First-principles data

Q: What does PBEsol give for RuCoNiAl3 (space group P4mm)?
A: The bulk elastic modulus is 192 GPa.

Task: estimate the HSE06 result for MoSi2-type Au2Al.
Answer: DOS within ~0.2 eV of E_F 0.209 states/eV per atom and mean carrier speed at the Fermi energy 13.04 10⁵ m/s

Task: estimate the rev-vdW-DF2 result for K2NaRhH6 (space group P-3m1).
Answer: mean atomic volume 16.3 Å³/atom

Q: What does TASK give for Mo3SSe4Te (space group Cm) (-1.2% (100) biaxial strain)?
A: The computed direct gap E_g,dir is 1.614 eV.

Task: estimate the HSE06+D3(BJ) result for Al4TeSeS2 (space group R3m) (external pressure of 2 GPa).
Answer: mean atomic volume 22.5 Å³/atom

Task: estimate the PBEsol result for Cu2Ge4SbAs5 (space group Cm).
Answer: computed E_gap 0.00 eV

Q: What does rMGGAC give for RuAsSe (space group P21/c) (cell parameters taken from FeAsSe)?
A: The computed E_gap is 0.98 eV.

Task: estimate the r2SCAN result for 3R-AgInO2 (uniaxial [1-100] strain of +2.4%).
Answer: lowest q = 0 optical phonon frequency ν_opt (minus sign if imaginary) 81.34 cm^-1

Task: estimate the GW (G0W0@r²SCAN) result for NaCdPO4 (space group I-4).
Answer: computed direct gap E_g,dir 6.607 eV

Task: estimate the HSE06+D3(BJ) result for BiSbSeTe2 (space group C2/m) (remark: doubtful: the gap is so narrow that the bands may be inverted).
Answer: electron band mass 0.08 m₀

Task: estimate the PBEsol result for RuCu2Ag (space group P3m1).
Answer: elastic stiffness c13 109.2 GPa, elastic stiffness c33 284.2 GPa, elastic stiffness c44 46.57 GPa, ν_H 0.356, longitudinal sound speed in the polycrystalline material 5.016 km s⁻¹ and aggregate shear-wave velocity V_S 2.371 km s⁻¹

Q: What does r2SCAN give for CaMgZn2Al (space group I-4m2) (+1.5% biaxial strain in the (001) plane) (remark: without LO-TO splitting)?
A: The highest phonon wavenumber at q = 0 (without LO–TO splitting) is 262 cm^-1.

Q: What does r²SCAN+rVV10 give for Pb4S3Se3Te2 (space group P3m1)?
A: The theoretical density is 7.087 g/cm^3, the mean nearest-neighbour (NN) spacing is 2.807 angstrom, the a-axis length is 3.936 angstrom, the cell length c is 24.74 angstrom and the mean radius of the first coordination shell around the lead site is 2.879 angstrom.

Q: What does PBEsol give for LiSc2TaO6 (space group P21/c) (remark: without LO-TO splitting)?
A: The highest phonon wavenumber at q = 0 (without LO–TO splitting) is 771 cm^-1.

Task: estimate the PBEsol result for RuPSe (space group P21/c) (+2.25% biaxial strain in the (001) plane).
Answer: strain energy per atom 19.70 meV per atom and mean in-plane normal stress in the tension-positive convention 8.380 GPa

Task: estimate the r2SCAN result for MgZr2Rh (space group P4mm) (remark: without LO-TO splitting).
Answer: highest phonon wavenumber at q = 0 (without LO–TO splitting) 284 cm^-1

Task: estimate the r2SCAN result for InAlS3 (space group R3c).
Answer: elastic stiffness c13 51.34 GPa, elastic stiffness c33 147.2 GPa, elastic stiffness c44 34.42 GPa, ν_H 0.303, longitudinal sound speed in the polycrystalline material 6.002 km s⁻¹ and aggregate shear-wave velocity V_S 3.188 km s⁻¹

Q: What does r2SCAN give for Nb5VMo2 (space group C2)?
A: The a-axis length is 5.540 angstrom, the b lattice parameter is 9.209 angstrom, the cell length c is 5.593 angstrom, the theoretical density is 8.738 g/cm^3, the mean nearest-neighbour (NN) spacing is 2.730 angstrom and the lattice parameter β (conventional cell) is 109.6 deg.

Q: What does HSE06 give for chalcopyrite ZnSnAs2 (space group I-42d)?
A: The computed E_gap is 0.67 eV.
Measurements on it find a band gap of 0.73 eV.

Task: estimate the OFR2 result for PtSi2 (space group Pnnm).
Answer: mean atomic volume 15.9 Å³/atom

Task: estimate the r²SCAN+D3(BJ) result for Ta2VCu (space group P42/mmc).
Answer: formation energy 0.14 eV atom⁻¹

Task: estimate the r2SCAN result for HgGa4P4Se (space group R3m) (remark: doubtful).
Answer: mean phonon thermal conductivity κ_ph at a temperature of 300 K 4.480 W m-1 K-1, c-axis component of the lattice thermal conductivity tensor at 300 K 1.232 W m-1 K-1 and average κ_L at 300 K (isotopically pure) 4.606 W m-1 K-1

Task: estimate the PET-OMAD-S (machine-learned potential) result for CrB3 (space group R-3m).
Answer: mean atomic volume 7.7 Å³/atom

Q: What does r²SCAN+D3(BJ) give for SiSSe (space group Ima2) (-1% (010) biaxial strain) (remark: without LO-TO splitting)?
A: The highest phonon wavenumber at q = 0 (without LO–TO splitting) is 595 cm^-1.